[r²SCAN+rVV10] h-W2N3: density = 12.22 g/cc, decomposition energy (negative if stable) = 380 meV atom⁻¹, cohesive energy per atom = 6.48 eV/atom, density of states at the Fermi level = 0.37 per eV per atom
[r2SCAN] LaPd2 in No. 62, spin polarization neglected: mean atomic volume = 21.5 Å3/atom
[r2SCAN] K2Cu2ThSe4 in No. 12: net spin moment = 0.00 μB per atom
[HSE06] Sr5Al10Si14O48 in No. 1: calculated min. direct gap = 6.12 eV, calculated energy gap including spin-orbit interaction = 6.12 eV
[r2SCAN] LuCuO2 in R-3m, (01-12) surface (remark: on (01−12), next to Cu, Lu and O): EFS(H2 dissociation, adjacent fragments, r²SCAN) = 0.52 eV
[the study of adsorption in HSE06 (starting from r²SCAN's structures)] wurtzite LiBr, (10-10) face: H adsorption energy (HSE06) = 2.28 eV
[r²SCAN with independent particles and HSE06's gap, where absorption reaches 1 per μm] n = 2 Ruddlesden–Popper Sr3Ti2O7, gap: HSE06, wavelength: 589, thickness: 500 (remark: by direct transitions alone, 0.35 eV above the indirect gap): optical absorption edge taken at α = 1 μm⁻¹ = 3.82 eV
[r²SCAN+rVV10] CsHgBi in No. 194: density = 7.16 g/cc, decomposition energy (negative if stable) = -34 meV atom⁻¹, cohesive energy per atom = 1.75 eV/atom, density of states at the Fermi level = 0.07 per eV per atom